Simulation summary

r2SCAN predicts that NaP (space group C2221) has a magnetic moment of 0.00 μB/atom.
r2SCAN gives TlAuNa2 (space group P6_3/mmc) a magnetic moment of 0.00 μB/atom.
PBE gives TaHf2B2C2 (space group Immm) a magnetic moment of 0.00 μB/atom.
PBEsol predicts that Ti2Ru (space group I4/mmm) has a magnetic moment of 0.00 μB/atom.